With HSE06, we obtain for a neutral missing magnesium atom in tetragonal ZnCd₂MgSe₄ (P4̄2m, #111) (32-site supercell) a theoretical widest gap near the Fermi level of 1.989 eV and a theoretical gap between filled and empty levels of 0.000 eV.
Calculations on the trigonal Al₂MoZr₃N₂(112̄0) surface (P3m1, #156) (6.4 Å thick) with LDA (remark: doubtful: it includes the strain energy of another functional's geometry) yield a surface energy of 2.08 J/m².
Calculations on tetragonal InTi₂ (I4/mmm, #139) with mBEEF yield a density of states within about 0.4 eV of the Fermi level of 0.827 states/eV per atom.
Calculations on the (100) surface of Pd4AuIn (C2/m) (12.6 Å film) with r²SCAN+SOC yield a work function of 4.49 eV.
With HSE06, we obtain for a (101) film of Sc3Ru2Pt (about 12 Å thick ({310} on the underlying cubic axes), with Rh for the outermost Ru) a theoretical band gap of 0.00 eV.
Calculations on monoclinic Ti₆CN₂O₃ (C2/m, #12) with r²SCAN yield a volume of 9.8 Å³ per atom.
Calculations on the orthorhombic CuPd₂Pt(001) surface (Cmcm, #63) (7.6 Å thick) with HSE06 (remark: doubtful) yield a density of states within about 0.2 eV of the Fermi level of 0.776 states/eV per atom.
Calculations on trigonal MnTi₂Ba₃O₉ (P3̄m1, #164) with PBEsol+DMFT yield a largest lasting moment of a d shell in the paramagnet of 2.967 μB and a largest instantaneous moment of a d shell of 3.174 μB.
Calculations on molybdenum incorporated on the copper sublattice in spinel GeCu₂O₄ (I4₁/amd, #141) (1 out of 8) with r²SCAN (remark: doubtful: the moment doesn't fit the electron count, so bands are partly filled on this k-mesh) yield a net spin moment of the cell of 2.287 μB and a largest spin moment on one atom of 1.709 μB.
Calculations on Ca2Ir2GaSi (P4mm) with r²SCAN yield a volume of 20.4 Å³ per atom.
Calculations on the hexagonal AgPd(112̄0) surface (P6̄m2, #187) (5.6 Å thick) with r²SCAN-L yield a work function of 4.57 eV.
Calculations on rhombohedral GaHf₂C (R3̄m, #166) with PET-MAD-S 1.6 (machine-learned potential) yield a lowest optical phonon at the zone centre (negative if imaginary) of 105.8 cm⁻¹.
With r²SCAN, we obtain for a two-dimensional structure of PdMnO₄ a largest spin moment on one atom of 2.717 μB.
Calculations on the rhombohedral Pb₃MgS₄(112̄0) surface (R3̄m, #166) (8.1 Å thick) with r²SCAN+rVV10+SOC (remark: doubtful: it includes the strain energy of another functional's geometry) yield a surface energy of 0.41 J/m².
With HSEsol, we obtain for hafnium incorporated on the niobium sublattice (8-fold site) in triclinic Ru₇Nb₆Ta (P1̄, #2) (1 out of 12) a density of states within about 0.4 eV of the Fermi level of 0.273 states/eV per atom.
With HSE06, we obtain for the tetragonal In₂AuPd(110) surface (P4/mmm, #123) (9.4 Å thick) (remark: doubtful: it includes the strain energy of another functional's geometry) a surface energy of 0.60 J/m².
Calculations on the (100) surface of SrInAlTe4 (P4/nbm) (12.4 Å film) with HSE12 yield a theoretical band gap of 2.16 eV.
With PBEsol, we obtain for orthorhombic In₆Zr₅Y (Immm, #71) a volume of 21.8 Å³ per atom.
Calculations on the tetragonal TiSc₂As₃(110) surface (I4/mmm, #139) (8.0 Å thick) with WC yield a work function of 3.86 eV.
With LDA, we obtain for a neutral missing gallium atom (site 5 of 7) in rhombohedral Ga₇P₃As₄ (R3m, #160) (42-site supercell) (remark: doubtful) a net spin moment of the cell of 0.001 μB and a largest spin moment on one atom of 0.000 μB.
With r²SCAN, we obtain for monoclinic NbTa₅W (Cm, #8) a density of 15.82 g/cm³, a mean distance to the nearest neighbour of 2.808 Å, a lattice constant a of 18.85 Å, a lattice constant b of 4.622 Å, a lattice constant c of 2.862 Å and a β of the conventional cell of 95.86 °.
With HSE06, we obtain for hexagonal SnTaSe₂ (P6₃/mmc, #194) (remark: doubtful) a density of states within about 0.2 eV of the Fermi level of 0.332 states/eV per atom.
Calculations on monoclinic CdNaRbO₂ (C2/c, #15) with PBEsol (remark: without LO-TO splitting) yield a highest zone-center phonon of 464 cm⁻¹.
Calculations on tetragonal Sn₂ZrHfS₈ (I4̄m2, #119) with PET-MAD-S 1.6 (machine-learned potential) yield a lowest optical phonon at the zone centre (negative if imaginary) of -55.54 cm⁻¹.
Calculations on the trigonal CrLiCs₂Br₆(112̄0) surface (P3̄m1, #164) (11.2 Å thick) with BLYP yield a largest spin moment on one atom of 2.867 μB.
Calculations on a two-dimensional structure of monoclinic PtSn₄S₈Se₂ (Cm, #8) (1 layer thick) with rVV10 yield an electron affinity of 5.22 eV.
Calculations on orthorhombic PbCaBa (Pnma, #62) with HSE06 yield a theoretical smallest direct gap of 0.682 eV.
Calculations on the tetragonal AlInPd₂(110) surface (P4/mmm, #123) (8.6 Å thick) with HISS yield a work function of 4.69 eV.
Calculations on the monoclinic NiIrCr(010) surface (P2₁/m, #11) (8.3 Å thick) with PBEsol yield a work function of 5.31 eV.
Calculations on SrIr2As2 (I4/mmm) with PBEsol yield a volume of 19.6 Å³ per atom.
With r²SCAN+SOC, we obtain for the tetragonal Al₄Ti₂Hf(101) surface (I4/mmm, #139) (8.3 Å thick) a surface energy of 1.84 J/m².
Calculations on the tetragonal Co₂RuGeSi₂(110) surface (P4mm, #99) (8.1 Å thick) with r²SCAN (remark: doubtful) yield a surface energy of 1.12 J/m².